Within PBEsol, orthorhombic Fe₃Pt₄Ni₅ [Pmmm, orthorhombic] (under uniaxial strain of +1.2% in the [001] direction) is found to have a longest Pt–X distance (X = first-shell neighbor) of 2.698 Å and a ⟨ε_⊥⟩ of -0.430 %.

hexagonal WMoRu₆ [P6̄m2, hexagonal] (-3% (112̄0) biaxial strain) was studied in PBE, where its ε_⊥ (normal to the (112̄0) plane) equals 2.713 %.

trigonal Nb₂S₂SeTe [P3m1, trigonal] was studied in PBE, where its near-Fermi-level density of states (DOS, window half-width ≈ 0.2 eV) equals 1.019 states/eV per atom.

Within PBEsol, cubic BaMnWSnO₆ [F4̄3m, cubic] is found to have a unit-cell edge length a of 8.056 Å, a density of 7.507 g/cm3 and an average distance from each atom to its closest neighbor of 2.134 Å.

Within PBE, a sheet of CdF₂ (+3% in-plane biaxial strain) is found to have an ionization energy of 8.6 eV.

Within PBE, rhombohedral Pb₃ZnSe₄ [R3̄m, rhombohedral] is found to have a volume of 27 Å³ per atom.

Within PET-OMAD-S (machine-learned potential), monoclinic Na₄AgAlSn₂ [C2/m, monoclinic] is found to have a lowest zone-centre optic mode frequency (negative when imaginary) of 50.31 cm⁻¹.

cubic GeTiO₃ was studied in WC (remark: doubtful), where its hole effective mass (harmonic mean over directions) equals 1.473 m_0.

Within PET-OMAD-S+D3(BJ) (machine-learned potential), SnSi5C6 [P31m] is found to have a lowest zone-centre optic mode frequency (negative when imaginary) of 189.9 cm⁻¹.

Within r²SCAN, B11 ZrAg [P4/nmm] (-1.5% biaxial strain in the (100) plane) is found to have a unit-cell edge length c of 6.503 Å, a density of 8.366 g/cm3, an average distance from each atom to its closest neighbor of 2.900 Å, a shortest Zr nearest-neighbour distance of 2.926 Å, a longest Zr–X distance (X = first-shell neighbor) of 3.544 Å and an ε_⊥ (normal to the (100) plane) of 1.819 %. As measured, unstrained ZrAg (B11, P4/nmm) has a = 3.471, c = 6.603 Å.

Within r²SCAN, Cr2SbTe [P-6m2] (-1.2% biaxial strain in the (0001) plane) is found to have an ε_⊥ (normal to the (0001) plane) of 1.152 %.

orthorhombic LaSO [Cmce, orthorhombic] (under uniaxial strain of -0.75% in the [100] direction) was studied in r²SCAN, where its strain energy equals 0.393 meV atom⁻¹ and its uniaxial tensile stress (negative in compression) equals -0.852 GPa.

orthorhombic YScAl₂N₄ [Pmm2, orthorhombic] (-3% (001) biaxial strain) was studied in LAK, where its theoretical energy gap equals 1.3 eV.

tetragonal Fe₃Co₂Ni [P4/mmm, tetragonal] (-1.2% (001) biaxial strain) was studied in r²SCAN, where its magnetization M equals 2.2 μ_B/atom.

Within GFN1-xTB (tight binding), orthorhombic AlB₆N₇ [Fmm2, orthorhombic] (remark: without LO-TO splitting) is found to have a top zone-centre optical mode of 1352 cm⁻¹.

Within PBE, a sheet of SnWS₂Se₂ is found to have an average distance from each atom to its closest neighbor of 2.498 Å, a thickness between the outermost atoms of 3.268 Å, a unit-cell edge length a of 3.449 Å, a b of 6.532 Å and a mean W-site bond distance (CN = 6) of 2.511 Å.

monoclinic CuGaCl₄ [P2/m, monoclinic] was studied in PET-OMat-S (machine-learned potential) (remark: doubtful: it includes the strain energy of another functional's geometry), where its E_form equals -0.9 eV atom⁻¹.

Within PBEsol, rock-salt TiO is found to have a near-Fermi-level density of states (DOS, window half-width ≈ 0.2 eV) of 0.596 states/eV per atom, an average v_F of 5.858 10⁵ m/s and an energy difference ΔE with respect to the C2/m phase of 200.8 meV atom⁻¹.

tetragonal ZrWN₂ [P4/mmm, tetragonal] (at a pressure of 1.5 GPa) was studied in PBE, where its near-Fermi-level density of states (DOS, window half-width ≈ 0.2 eV) equals 0.529 states/eV per atom and its average v_F equals 5.983 10⁵ m/s.

orthorhombic CdHgZnTe₃ [Imm2, orthorhombic] was studied in PET-OMat-S (machine-learned potential) (remark: without LO-TO splitting), where its top zone-centre optical mode equals 164 cm⁻¹.

monoclinic BaCu₂As₂ [C2/m, monoclinic] was studied in PET-OMat-S (machine-learned potential), where its volume equals 21 Å³ per atom.

Within PBEsol, a sheet of Cu₂WS₄ (uniaxial strain ε_yy = +4%, y in-plane and ⊥ shortest lattice vector) is found to have a hole effective mass (harmonic mean over directions) of 0.570 m_0, a strain energy of 10.85 meV atom⁻¹ and a 2D uniaxial stress σ (positive in tension) of 2.089 N/m.

Within r2SCAN+D4, hexagonal SiC [P6̄m2, hexagonal] is found to have a near-Fermi-level density of states (DOS, window half-width ≈ 0.2 eV) of 0.262 states/eV per atom, an average v_F of 11.36 10⁵ m/s and an energy difference ΔE with respect to the P3m1 phase of 1469 meV atom⁻¹.

Within RPBE, orthorhombic ZrW₂HfSi₄ [Pmm2, orthorhombic] (at a pressure of 4 GPa) is found to have a near-Fermi-level density of states (DOS, window half-width ≈ 0.2 eV) of 0.378 states/eV per atom.